DFT results

Cu4In3Sn3Sb2 [Cm] | HSE06 hybrid DFT | density of states within about 0.4 eV of the Fermi level: 0.313 states/eV per atom
Ca2IrRhZn4 [#38] | r2SCAN meta-GGA | density of states within about 0.4 eV of the Fermi level: 0.413 states/eV per atom
Pt5PbSi [#123] | r2SCAN+SOC | density of states within about 0.4 eV of the Fermi level: 0.225 states/eV per atom
Mg6LaCu2 [#123], neutral Mg-on-La antisite defect, 72 atoms per supercell | GGA-PBEsol | density of states within about 0.4 eV of the Fermi level: 0.528 states/eV per atom
Mg3RhPd2Ga3 [#189] | TM | density of states within about 0.4 eV of the Fermi level: 0.418 states/eV per atom
ordered Hf3In0.75Ga0.25 [#123] | r2SCAN meta-GGA | density of states within about 0.4 eV of the Fermi level: 0.784 states/eV per atom
VPt3 [#221], Mg replacing Pt, 4.17% Mg doping | HSE06 hybrid DFT | density of states within about 0.4 eV of the Fermi level: 0.395 states/eV per atom | spin polarisation near the Fermi level: 28.68 % | largest spin moment on one atom: 1.878 μB
Au3Ag [#65], Cu replacing Ag, sublattice concentration 1/8 | GGA-PBEsol | density of states within about 0.4 eV of the Fermi level: 0.273 states/eV per atom
Mg3ScPt12 [#123], neutral Mg-on-Pt antisite defect (site 3 of 5), 32 atoms per supercell | r2SCAN+SOC | density of states within about 0.4 eV of the Fermi level: 0.678 states/eV per atom
UB2 (uranium diboride) [#191], neutral B-site vacancy, 36 atoms per supercell | r2SCAN+D4 | density of states within about 0.4 eV of the Fermi level: 1.023 states/eV per atom
Ba3Al2GeSi [C2/c] | DFT-LDA | density of states within about 0.4 eV of the Fermi level: 0.495 states/eV per atom
Sc3Ni8Sn [Cm] | DFT-LDA | density of states within about 0.4 eV of the Fermi level: 0.873 states/eV per atom
CoNi [I41/amd] | r2SCAN meta-GGA | density of states within about 0.4 eV of the Fermi level: 0.829 states/eV per atom | spin polarisation near the Fermi level: -67.39 % | largest spin moment on one atom: 1.969 μB [observed: CoNi (Fm-3m): ordered moment 1.8 μB (for Co, neutron diffraction)]
Mg8Rh2Au [#2], neutral H interstitial defect, 33 atoms per supercell | r2SCAN meta-GGA | density of states within about 0.4 eV of the Fermi level: 0.321 states/eV per atom
Ca3InNSb2 [#71] | mBEEF | density of states within about 0.4 eV of the Fermi level: 0.143 states/eV per atom
PtSSe [#164] | r2SCAN+rVV10 | density of states within about 0.4 eV of the Fermi level: 0.117 states/eV per atom
MgTaRu2 [#225], neutral Mg-on-Ta antisite defect, 32 atoms per supercell | r2SCAN meta-GGA | density of states within about 0.4 eV of the Fermi level: 0.728 states/eV per atom
kotulskite (PdTe) [P63/mmc], Hf substituting for Pd, 1 in 16 | vdW-DF-C09 | density of states within about 0.4 eV of the Fermi level: 0.548 states/eV per atom
Heusler Co2MnGa [#225], Zn replacing Co, sublattice concentration 1/16 | GGA-PBEsol | density of states within about 0.4 eV of the Fermi level: 0.662 states/eV per atom | spin polarisation near the Fermi level: 45.50 % | net spin moment of the cell: 33.3 μB | largest spin moment on one atom: 2.697 μB
ordered Ba0.5Sr0.5Zn [#160], neutral native Zn interstitial, 28 atoms per supercell | HSEsol | density of states within about 0.4 eV of the Fermi level: 0.790 states/eV per atom
SrMg5In2 [#71], Ge replacing In, sublattice concentration 1/6 | HSE06 hybrid DFT | density of states within about 0.4 eV of the Fermi level: 0.312 states/eV per atom
TaS2 [R-3m], O substituting for S, 5.56% O | HISS (remark: doubtful: a reported test of magnetic order or of stability may not show what is said of it) | density of states within about 0.4 eV of the Fermi level: 0.263 states/eV per atom
PdNiGe [#129], As replacing Pd, sublattice concentration 1/8 | GGA-PBEsol | density of states within about 0.4 eV of the Fermi level: 0.357 states/eV per atom
CoNi3Mn4 [#229] | rMS-RPBEl | density of states within about 0.4 eV of the Fermi level: 0.366 states/eV per atom | spin polarisation near the Fermi level: 1.92 % | largest spin moment on one atom: 3.618 μB